Computed values

1. Σ99 (771)[1-10] symmetric tilt grain boundary in fcc Cu, pulled along its normal at 0 K with the lateral lattice held, 66-site bicrystal 2.5 Å across at its narrowest with boundaries 12 Å apart: RPBE (remark: not checked against measurements; a lower structure of the boundary exists; the boundary gave way in part first, so it may depend much on the loading steps; too small to tell from the scatter between runs) relative ideal tensile strength change compared with the pristine crystal tensioned along the same axis in its primitive cell -3.5 %